TiSi2 [#70], V_Si–S complex by PBEsol on rescaled r²SCAN geometries (remark: not checked against measurements) → log₁₀ cv for 50% S trapping at 100 °C (cv in vacancies per host atom) -73.9, log₁₀ cv for 50% S trapping at 400 °C (cv in vacancies per host atom) -41.0, log₁₀ cv for 50% S trapping at 800 °C (cv in vacancies per host atom) -25.8
NiSi [Pnma], S trapped at a vacancy of Ni by RPBE on rescaled r²SCAN geometries (remark: not checked against measurements) → log₁₀ cv for 50% S trapping at 100 °C (cv in vacancies per host atom) -26.4, log₁₀ cv for 50% S trapping at 400 °C (cv in vacancies per host atom) -14.8, log₁₀ cv for 50% S trapping at 800 °C (cv in vacancies per host atom) -9.4